Calculated properties

antiferrodistortive TiSrO3, Al incorporated on the Ti sublattice paired with a vacant O site, charge +1, on the O site with 2 Ti at 1.96 Å and 4 Sr at 2.76 Å, atom: Ti with 5 O at 1.78 to 1.93 Å, 2.1 Å from the defect by HSE06 ΔSCF on r²SCAN geometries (remark: such values missed their lab check, which had only other elements) → ΔEB(Ti 2p) relative to the perfect crystal -0.38 eV